First-principles data

According to optB88-vdW, the point defect Pd_As (6-fold site) in As2Se3 (#12) (1 of 12 replaced) (remark: doubtful: it includes the strain energy of another functional's geometry) has an energy of substitution of 0.0 eV.
At the DFT (r2SCAN) level, the (110) surface of MgTaRu2 (Fm-3m) (6.6 Å film) shows a nearest-neighbor distance averaged over all atoms of 2.620 Å, a film thickness t from the outermost nuclear positions of 5.162 Å and a shortest nearest-neighbor distance of 2.561 Å.